DFT results

## Cu₃KSe₂ in P-3m1, in the RbCu₃Se₂ lattice
HSE results
calculated smallest direct gap: 2.829 eV